{"formula": "a-GaZnO (Ga:Zn = 1:1)", "case": "Zn atom (bonded to 4 O at 1.90 to 2.16 Å), no defects, quench #3", "xc": "r2SCAN with semicore states", "remark": "such values missed their lab check; a learned potential made the glass", "quadrupole coupling C_Q of ⁶⁷Zn [MHz]": -27.7}
{"formula": "In-Ga-Zn oxide (amorphous, 1:4:1 metal atomic ratio)", "case": "Zn atom (bonded to 4 O; 2.73 Å from the defect) at an O vacancy (charge 0; the missing O was bonded to 2 Ga; nearest metals Ga at 1.7 Å, Ga at 1.7 Å, Zn at 2.7 Å, Ga at 2.9 Å and Zn at 3.1 Å)", "xc": "r2SCAN", "remark": "such values missed their lab check; a learned potential made the glass", "quadrupole coupling C_Q of ⁶⁷Zn [MHz]": -21.0, "field-gradient asymmetry η": 0.68}
{"formula": "In-Ga-Zn oxide (amorphous, 5:1:6 metal atomic ratio)", "case": "Zn atom (bonded to 4 O at 1.91 to 1.97 Å), no defects, quench #5", "xc": "LAK on r2SCAN geometries", "remark": "such values missed their lab check; a learned potential made the glass", "quadrupole coupling C_Q of ⁶⁷Zn [MHz]": 13.3}
{"formula": "a-GaZnO (Ga:Zn = 2:1)", "case": "Zn atom (bonded to 4 O; 2.05 Å from the defect) at an O vacancy (charge +2; the missing O was bonded to 2 Ga and 1 Zn; nearest metals Ga at 1.9 Å, Ga at 2.0 Å, Zn at 2.0 Å, Zn at 3.2 Å and Ga at 3.3 Å)", "xc": "HSE06 on r2SCAN geometries", "remark": "such values missed their lab check; a learned potential made the glass; includes a lasting rearrangement of the glass", "quadrupole coupling C_Q of ⁶⁷Zn [MHz]": 22.4}
{"formula": "amorphous In-Zn oxide (In:Zn = 1:3)", "case": "Zn atom (bonded to 4 O; 3.49 Å from the defect) at an O vacancy (charge +2; the missing O was bonded to 1 In and 3 Zn; nearest metals Zn at 2.2 Å, Zn at 2.2 Å, In at 2.6 Å, Zn at 2.6 Å and Zn at 3.5 Å)", "xc": "r2SCAN", "remark": "such values missed their lab check; a learned potential made the glass; the sign means little, as η is near 1", "quadrupole coupling C_Q of ⁶⁷Zn [MHz]": -22.4, "field-gradient asymmetry η": 0.93}
{"formula": "amorphous In-Zn oxide (In:Zn = 1:5)", "case": "Zn atom (neighbours O at 1.91, 1.94 and 1.96 Å; H at 1.67 Å; nearest metal Zn at 2.76 Å; 1.67 Å from the defect) at interstitial H (charge -1; as H on metal; nearest metals Zn at 1.7 Å, Zn at 1.7 Å, Zn at 1.9 Å, Zn at 3.1 Å and Zn at 3.2 Å)", "xc": "r2SCAN", "remark": "such values missed their lab check; a learned potential made the glass; usually not the lowest form at this charge; the sign means little, as η is near 1", "quadrupole coupling C_Q of ⁶⁷Zn [MHz]": 12.4, "field-gradient asymmetry η": 0.92}
{"formula": "In-Ga-Zn oxide (amorphous, 3:2:1 metal atomic ratio)", "case": "Zn atom (bonded to 5 O; 3.49 Å from the defect) at an O vacancy (charge 0; the missing O was bonded to 3 In and 1 Zn; nearest metals In at 1.9 Å, Zn at 1.9 Å, In at 2.1 Å, In at 3.2 Å and Zn at 3.5 Å)", "xc": "r2SCAN", "remark": "such values missed their lab check; a learned potential made the glass; it may ionize in a larger cell", "quadrupole coupling C_Q of ⁶⁷Zn [MHz]": 15.2, "field-gradient asymmetry η": 0.89}
{"formula": "a-GaZnO (Ga:Zn = 5:1)", "case": "Zn atom (bonded to 5 O; 3.84 Å from the defect) at an O vacancy (charge 0; the missing O was bonded to 3 Ga; nearest metals Ga at 1.5 Å, Ga at 1.6 Å, Ga at 2.8 Å, Ga at 3.1 Å and Ga at 3.7 Å)", "xc": "HSE06 on r2SCAN geometries", "remark": "such values missed their lab check; a learned potential made the glass", "quadrupole coupling C_Q of ⁶⁷Zn [MHz]": -11.2}
{"formula": "In-Ga-Zn oxide (amorphous, 2:1:2 metal atomic ratio)", "case": "Zn atom (bonded to 4 O; 1.98 Å from the defect) at an O vacancy (charge +2; the missing O was bonded to 1 In, 1 Ga and 1 Zn; nearest metals Ga at 1.9 Å, Zn at 2.0 Å, In at 2.6 Å, Ga at 3.3 Å and Ga at 3.3 Å)", "xc": "LAK on r2SCAN geometries", "remark": "such values missed their lab check; a learned potential made the glass; includes a lasting rearrangement of the glass", "quadrupole coupling C_Q of ⁶⁷Zn [MHz]": -13.6}
{"formula": "a-GaZnO (Ga:Zn = 1:5)", "case": "Zn atom (bonded to 4 O; 3.83 Å from the defect) at an O vacancy (charge +2; the missing O was bonded to 1 Ga and 2 Zn; nearest metals Zn at 2.2 Å, Zn at 2.3 Å, Ga at 2.7 Å, Ga at 3.1 Å and Zn at 3.3 Å)", "xc": "HSE06 on r2SCAN geometries", "remark": "such values missed their lab check; a learned potential made the glass; includes a lasting rearrangement of the glass", "quadrupole coupling C_Q of ⁶⁷Zn [MHz]": 23.7}
{"formula": "In-Ga-Zn oxide (amorphous, 1:1:4 metal atomic ratio)", "case": "Zn atom (bonded to 4 O; 3.56 Å from the defect) at an O vacancy with one H 3.4 Å away (charge -1; as H on metal; the missing O was bonded to 1 Ga and 2 Zn; the metals nearest to the vacant site are Zn at 1.6 Å, Zn at 1.7 Å, Zn at 2.1 Å, Zn at 2.2 Å and Zn at 3.3 Å)", "xc": "HSE06 on r2SCAN geometries", "remark": "such values missed their lab check; a learned potential made the glass; it may ionize in a larger cell; metals trap two of the electrons, and in HSE06 such forms are almost never as stable as charge +1; includes a lasting rearrangement of the glass", "quadrupole coupling C_Q of ⁶⁷Zn [MHz]": 14.3}
{"formula": "a-InZnO (In:Zn = 2:1)", "case": "Zn atom (bonded to 4 O; 3.42 Å from the defect) at interstitial H (charge +1; as a hydroxyl; nearest metals Zn at 2.4 Å, Zn at 2.5 Å, In at 2.6 Å, Zn at 2.6 Å and Zn at 3.0 Å)", "xc": "LAK on r2SCAN geometries", "remark": "such values missed their lab check; a learned potential made the glass", "quadrupole coupling C_Q of ⁶⁷Zn [MHz]": -10.7}